Q: What does r²SCAN give for Fe₂MnCr (P4mm, no. 99)?
A: The minimum Fe–Fe interatomic distance is 2.45 angstrom and the nearest-neighbour bond length d(Cr–Mn) is 2.54 angstrom.

Q: What does r2SCAN+U give for ordered AmZr₀.₅Ti₀.₅O₃ (I4/m, no. 87)?
A: The nearest-neighbour bond length d(Ti–O) is 1.99 angstrom, the nearest-neighbour bond length d(Zr–O) is 2.09 angstrom and the nearest-neighbour bond length d(Am–O) is 2.55 angstrom.

Task: estimate the r²SCAN result for Co₇Fe₂Y₃ (R3̄m, no. 166).
Answer: nearest-neighbour bond length d(Fe–Co) 2.42 angstrom, minimum Co–Co interatomic distance 2.47 angstrom, nearest-neighbour bond length d(Y–Co) 2.92 angstrom and nearest-neighbour bond length d(Y–Fe) 2.95 angstrom

Q: What does r2SCAN+rVV10 give for La₂CsCl₈ (Cmmm, no. 65)?
A: The minimum Cl–Cl interatomic distance is 2.66 angstrom, the nearest-neighbour bond length d(La–Cl) is 2.78 angstrom and the nearest-neighbour bond length d(Cs–Cl) is 3.59 angstrom.

Task: estimate the r²SCAN result for CuRh₃Ca₂As₄ (P4̄m2, no. 115).
Answer: nearest-neighbour bond length d(Rh–As) 2.44 angstrom, nearest-neighbour bond length d(Cu–As) 2.50 angstrom and nearest-neighbour bond length d(Ca–As) 3.24 angstrom

Q: What does r²SCAN give for Os₂TbSi₂ (I4/mmm, no. 139)?
A: The nearest-neighbour bond length d(Os–Si) is 2.38 angstrom and the nearest-neighbour bond length d(Tb–Os) is 3.18 angstrom.

Task: estimate the r2SCAN+rVV10 result for Bi₆In₁₂Sr (R3̄, no. 148).
Answer: minimum In–In interatomic distance 3.02 angstrom, nearest-neighbour bond length d(In–Bi) 3.03 angstrom and nearest-neighbour bond length d(Sr–In) 3.47 angstrom

Q: What does r²SCAN give for AgPd₉Mn₂ (P4/mmm, no. 123)?
A: The nearest-neighbour bond length d(Mn–Pd) is 2.74 angstrom, the minimum Pd–Pd interatomic distance is 2.75 angstrom and the nearest-neighbour bond length d(Pd–Ag) is 2.77 angstrom.

Q: What does r²SCAN give for strontium selenate (SrSeO₄) (Cmce, no. 64)?
A: The nearest-neighbour bond length d(Se–O) is 1.64 angstrom and the nearest-neighbour bond length d(Sr–O) is 2.52 angstrom.

Task: estimate the r²SCAN result for TcCs₃F₇ (P4/mbm, no. 127).
Answer: nearest-neighbour bond length d(Tc–F) 1.94 angstrom and nearest-neighbour bond length d(Cs–F) 2.96 angstrom

Q: What does r2SCAN+rVV10 give for YbCsGeTe₃ (Cmcm, no. 63)?
A: The nearest-neighbour bond length d(Ge–Te) is 2.68 angstrom, the nearest-neighbour bond length d(Yb–Te) is 3.05 angstrom and the nearest-neighbour bond length d(Cs–Te) is 3.84 angstrom.

Task: estimate the r²SCAN result for PdRuNb₆ (I4/mmm, no. 139).
Answer: minimum Nb–Nb interatomic distance 2.81 angstrom, nearest-neighbour bond length d(Nb–Pd) 2.81 angstrom and nearest-neighbour bond length d(Nb–Ru) 2.81 angstrom

Q: What does r²SCAN give for Ni₈BaAs₄ (I4/m, no. 87)?
A: The nearest-neighbour bond length d(Ni–As) is 2.27 angstrom and the nearest-neighbour bond length d(Ba–As) is 3.38 angstrom.

Task: estimate the r2SCAN+rVV10 result for C₆H₃N₃O₂S (P2₁/c, no. 14).
Answer: nearest-neighbour bond length d(C–H) 1.08 angstrom, nearest-neighbour bond length d(O–N) 1.23 angstrom, nearest-neighbour bond length d(C–N) 1.34 angstrom and nearest-neighbour bond length d(N–S) 1.61 angstrom

Task: estimate the r²SCAN result for GaAuCuMg (F4̄3m, no. 216).
Answer: nearest-neighbour bond length d(Cu–Ga) 2.71 angstrom and nearest-neighbour bond length d(Mg–Au) 2.71 angstrom

Task: estimate the r²SCAN result for Hf3Ru4Al (Pmmm).
Answer: nearest-neighbour bond length d(Hf–Ru) 2.67 angstrom and nearest-neighbour bond length d(Ru–Al) 2.71 angstrom

Q: What does r2SCAN+rVV10 give for Tm₃HoRb₄Se₈ (R3̄m, no. 166)?
A: The nearest-neighbour bond length d(Tm–Se) is 2.84 angstrom, the nearest-neighbour bond length d(Ho–Se) is 2.86 angstrom and the nearest-neighbour bond length d(Rb–Se) is 3.38 angstrom.

Task: estimate the r²SCAN result for Ga₉Pt₂Dy₃ (Immm, no. 71).
Answer: minimum Ga–Ga interatomic distance 2.49 angstrom, nearest-neighbour bond length d(Pt–Ga) 2.53 angstrom and nearest-neighbour bond length d(Dy–Ga) 3.00 angstrom

Q: What does r²SCAN give for Sn₃Ru₄Nb (I4/mmm, no. 139)?
A: The nearest-neighbour bond length d(Nb–Ru) is 2.75 angstrom and the nearest-neighbour bond length d(Ru–Sn) is 2.75 angstrom.

Task: estimate the r²SCAN result for Sn₂Ag₂La (C2/m, no. 12).
Answer: nearest-neighbour bond length d(Ag–Sn) 2.79 angstrom, minimum Sn–Sn interatomic distance 2.79 angstrom and nearest-neighbour bond length d(La–Sn) 3.26 angstrom

Task: estimate the r2SCAN+rVV10 result for Zn₂Fr₂Se₃ (C2/m, no. 12).
Answer: nearest-neighbour bond length d(Zn–Se) 2.39 angstrom and nearest-neighbour bond length d(Fr–Se) 3.48 angstrom

Task: estimate the r²SCAN result for CoCu₄Ge₂S₇ (C2, no. 5).
Answer: nearest-neighbour bond length d(Ge–S) 2.22 angstrom, nearest-neighbour bond length d(Cu–S) 2.27 angstrom and nearest-neighbour bond length d(Co–S) 2.28 angstrom

Task: estimate the r2SCAN+rVV10 result for C₁₀H₂₄N₂O₄ (C2/m, no. 12).
Answer: nearest-neighbour bond length d(H–N) 1.04 angstrom, nearest-neighbour bond length d(C–H) 1.09 angstrom, nearest-neighbour bond length d(C–O) 1.25 angstrom and nearest-neighbour bond length d(C–N) 1.50 angstrom

Q: What does r²SCAN give for Zn₂RuY₈ (C2/m, no. 12)?
A: The nearest-neighbour bond length d(Y–Zn) is 2.83 angstrom and the nearest-neighbour bond length d(Y–Ru) is 2.85 angstrom.

Q: What does r²SCAN give for BiLi₆CsO₆ (R3̄m, no. 166)?
A: The nearest-neighbour bond length d(Li–O) is 1.98 angstrom, the nearest-neighbour bond length d(Bi–O) is 2.14 angstrom and the nearest-neighbour bond length d(Cs–Li) is 3.06 angstrom.

Q: What does r²SCAN give for Au₂Ni₃Sr (P6/mmm, no. 191)?
A: The nearest-neighbour bond length d(Ni–Au) is 2.60 angstrom and the nearest-neighbour bond length d(Sr–Au) is 3.06 angstrom.

Task: estimate the r²SCAN result for Ru₅NbSi₄ (P4/mmm, no. 123).
Answer: nearest-neighbour bond length d(Ru–Si) 2.45 angstrom and nearest-neighbour bond length d(Nb–Ru) 2.81 angstrom

Q: What does r2SCAN+rVV10 give for Cs2(SH)Cl (P4/nmm)?
A: The nearest-neighbour bond length d(H–S) is 1.35 angstrom, the nearest-neighbour bond length d(H–Cl) is 2.59 angstrom, the nearest-neighbour bond length d(Cs–Cl) is 3.60 angstrom and the nearest-neighbour bond length d(Cs–S) is 3.60 angstrom.

Task: estimate the r²SCAN result for MgLi₆O₄ (P4₂/nmc, no. 137).
Answer: nearest-neighbour bond length d(Li–O) 1.91 angstrom and nearest-neighbour bond length d(Mg–O) 1.96 angstrom

Task: estimate the r2SCAN+rVV10 result for C₂₄H₂₀N₂O₁₂ (P1̄, no. 2).
Answer: nearest-neighbour bond length d(H–O) 1.00 angstrom, nearest-neighbour bond length d(H–N) 1.04 angstrom, nearest-neighbour bond length d(C–H) 1.08 angstrom, nearest-neighbour bond length d(C–O) 1.22 angstrom and minimum C–C interatomic distance 1.39 angstrom

Task: estimate the r2SCAN+rVV10 result for Tl₂SiSe₂S (C2/m, no. 12).
Answer: nearest-neighbour bond length d(Si–S) 2.17 angstrom, nearest-neighbour bond length d(Si–Se) 2.23 angstrom and nearest-neighbour bond length d(Tl–Se) 3.09 angstrom

Task: estimate the r2SCAN+rVV10 result for La5Te6 (C2/m).
Answer: nearest-neighbour bond length d(La–Te) 3.21 angstrom